Computed values

In11Sb3O24 (P1); r²SCAN; K_0 174 GPa